| Crystal | Space group | Method | Result |
|---|---|---|---|
| tetragonal AgCuHgGeS4 | I-4 | r2SCAN | mean net atomic charge of Ag from Bader analysis 0.43 e; mean net atomic charge of Cu from Bader analysis 0.56 e; mean net atomic charge of Hg from Bader analysis 0.61 e; mean net atomic charge of Ge from Bader analysis 1.38 e; mean net atomic charge of S from Bader analysis -0.74 e |
| orthorhombic BaLaSn3 | Cmcm | r2SCAN | mean net atomic charge of Ba from Bader analysis 1.26 e; mean net atomic charge of La from Bader analysis 1.39 e; mean net atomic charge of Sn from Bader analysis -0.88 e |
| hexagonal La3RhPd2In3 | P-62m | r2SCAN | mean net atomic charge of La from Bader analysis 1.43 e; mean net atomic charge of Rh from Bader analysis -1.22 e; mean net atomic charge of Pd from Bader analysis -1.31 e; mean net atomic charge of In from Bader analysis -0.15 e |
| tetragonal MnCo2AuN | P4/mmm | r2SCAN | mean net atomic charge of Mn from Bader analysis 1.12 e; mean net atomic charge of Co from Bader analysis 0.64 e; mean net atomic charge of Au from Bader analysis -0.94 e; mean net atomic charge of N from Bader analysis -1.46 e |